Simulation summary

[r2SCAN meta-GGA] Au1 In1 Sr4 [C2/c]: Sr 4d partial density of states at the Fermi level per eV per Sr atom = 0.68, Au 5d partial density of states at the Fermi level per eV per Au atom = 0.029, In 5s partial density of states at the Fermi level per eV per In atom = 0.034, In 5p partial density of states at the Fermi level per eV per In atom = 1.18
[r2SCAN meta-GGA] Zr5Si2Te2 [Cmce]: Zr 4d partial density of states at the Fermi level per eV per Zr atom = 0.48, Si 3p partial density of states at the Fermi level per eV per Si atom = 0.062, Te 5s partial density of states at the Fermi level per eV per Te atom = 0.007, Te 5p partial density of states at the Fermi level per eV per Te atom = 0.072
[r2SCAN+rVV10] Mo1 Nb3 Se8 [Pm]: Nb 4d partial density of states at the Fermi level per eV per Nb atom = 0.25, Mo 4d partial density of states at the Fermi level per eV per Mo atom = 0.49, Se 4p partial density of states at the Fermi level per eV per Se atom = 0.042
[r2SCAN meta-GGA] YNiP [P63/mmc]: Y 4d partial density of states at the Fermi level per eV per Y atom = 0.86, Ni 3d partial density of states at the Fermi level per eV per Ni atom = 0.33, P 3p partial density of states at the Fermi level per eV per P atom = 0.17
[r2SCAN meta-GGA] La3 Mg1 Ni8 [R3m]: La 5d partial density of states at the Fermi level per eV per La atom = 0.29, La 4f partial density of states at the Fermi level per eV per La atom = 0.040, Ni 3d partial density of states at the Fermi level per eV per Ni atom = 0.45
[r2SCAN+rVV10] Ba8 Ga2 Pt1 [C2/m]: Ba 5d partial density of states at the Fermi level per eV per Ba atom = 0.54, Pt 5d partial density of states at the Fermi level per eV per Pt atom = 0.030, Ga 4s partial density of states at the Fermi level per eV per Ga atom = 0.025, Ga 4p partial density of states at the Fermi level per eV per Ga atom = 0.65
[r2SCAN meta-GGA] Bi1 O6 Sr2 Zr1 [P2_1/c]: Sr 4d partial density of states at the Fermi level per eV per Sr atom = 0.013, Bi 6s partial density of states at the Fermi level per eV per Bi atom = 0.68, Bi 6p partial density of states at the Fermi level per eV per Bi atom = 0.011, Zr 4d partial density of states at the Fermi level per eV per Zr atom = 0.13, O 2p partial density of states at the Fermi level per eV per O atom = 0.29
[r2SCAN meta-GGA] Ag2 Au1 F3 [C2/m]: Ag 4d partial density of states at the Fermi level per eV per Ag atom = 0.36, Au 5d partial density of states at the Fermi level per eV per Au atom = 0.070, F 2p partial density of states at the Fermi level per eV per F atom = 0.14
[r2SCAN meta-GGA] Co1 Pt2 V2 [C2/m]: V 3d partial density of states at the Fermi level per eV per V atom = 1.01, Co 3d partial density of states at the Fermi level per eV per Co atom = 0.52, Pt 5d partial density of states at the Fermi level per eV per Pt atom = 0.25
[r2SCAN meta-GGA] Au1 In4 Pt1 Y2 [Amm2]: Y 4d partial density of states at the Fermi level per eV per Y atom = 0.47, Pt 5d partial density of states at the Fermi level per eV per Pt atom = 0.13, Au 5d partial density of states at the Fermi level per eV per Au atom = 0.054, In 5s partial density of states at the Fermi level per eV per In atom = 0.017, In 5p partial density of states at the Fermi level per eV per In atom = 0.18
[r2SCAN meta-GGA] Ge4 Hf3 Ni4 [Immm]: Hf 5d partial density of states at the Fermi level per eV per Hf atom = 0.30, Ni 3d partial density of states at the Fermi level per eV per Ni atom = 0.41, Ge 4s partial density of states at the Fermi level per eV per Ge atom = 0.014, Ge 4p partial density of states at the Fermi level per eV per Ge atom = 0.15
[r2SCAN meta-GGA] CaLa3O4Se3 [Amm2]: Ca 3d partial density of states at the Fermi level per eV per Ca atom = 0.013, La 5d partial density of states at the Fermi level per eV per La atom = 0.017, La 4f partial density of states at the Fermi level per eV per La atom = 0.009, O 2p partial density of states at the Fermi level per eV per O atom = 0.013, Se 4p partial density of states at the Fermi level per eV per Se atom = 0.43